{"compound": "monoclinic AgAuBa₂F₂O₄Sr₂", "space_group": "C2/m, #12", "system": "4/4 superlattice", "method": "DFT-PBEsol", "ε_s": 13.2}